Simulation summary

compound	space group	system	theory	substitution energy [eV]
TiIrCoAl	F-43m	Cu dopant on an Ir site, 1 in 8	r²SCAN	2.20
Ta2AlC MAX phase	P63/mmc	Cd substituting for Al, 1 in 8	PET-OMat-S (machine-learned potential)	1.10
NiBiTe	Pmn21	Cu dopant on a Ni site, 1 in 8	HSE06	0.48
HfSi2	C2/c	Sb substituting for Si (next to 4 Hf and 4 Si), 1 in 20	HSE06	1.05